PBEsol predicts that monoclinic Ga2InMgAu4Y8 (space group P2/m) has an avg. distance from In to its 14 NNs of 3.328 Å and an avg. distance from Mg to its 14 NNs of 3.261 Å.

r²SCAN predicts that orthorhombic GaIn2Fe13 (space group Amm2) has an avg. distance from In to its 14 NNs of 2.768 Å.